Calculated properties

Calculations on ordered Zr0.5Ti0.5NiSi2 in Pm, monoclinic (biaxial ε_∥ = +4.5%, (010) plane) with LDA yield an electronic density of states near the Fermi level (within about 0.2 eV) of 0.367 states/eV per atom, a strain energy of 37.27 meV per atom and an average in-plane stress (σ_xx + σ_yy)/2 (tensile > 0) of 9.206 GPa.
With PBEsol, we obtain for SrGa2 in P6/mmm, hexagonal (ε_[1-100] = +0.8%, uniaxial) an electronic density of states near the Fermi level (within about 0.2 eV) of 0.456 states/eV per atom, an average band velocity magnitude at E_F of 5.436 10⁵ m/s, a strain energy of 0.517 meV per atom and a tension-positive uniaxial stress of 0.863 GPa.
With PBEsol, we obtain for dyscrasite (Ag3Sb) in Pmm2, orthorhombic (+4.5% [001]/[010] shear strain) an electronic density of states near the Fermi level (within about 0.2 eV) of 0.290 states/eV per atom and an average band velocity magnitude at E_F of 9.403 10⁵ m/s.
Calculations on TaNbN in P4/nmm (+0.8% uniaxial strain along [110]) with PBE yield an electronic density of states near the Fermi level (within about 0.2 eV) of 0.523 states/eV per atom.
Calculations on Hf2Zr2WC5 in R-3m, rhombohedral (biaxial ε_∥ = +1%, (0001) plane) with PBEsol yield an electronic density of states near the Fermi level (within about 0.2 eV) of 0.232 states/eV per atom, a strain energy of 3.900 meV per atom and an average in-plane stress (σ_xx + σ_yy)/2 (tensile > 0) of 5.234 GPa.
Calculations on WOS in Cmmm, orthorhombic (ε_[100] = +2%, uniaxial) with LAK yield an electronic density of states near the Fermi level (within about 0.2 eV) of 0.310 states/eV per atom.
Calculations on GeTi3C3Sn in Pmmm, orthorhombic with r2SCAN yield an electronic density of states near the Fermi level (within about 0.2 eV) of 0.228 states/eV per atom.
Calculations on IrPt in Pm-3m, cubic with PBE yield an electronic density of states near the Fermi level (within about 0.2 eV) of 1.539 states/eV per atom and an average band velocity magnitude at E_F of 3.578 10⁵ m/s.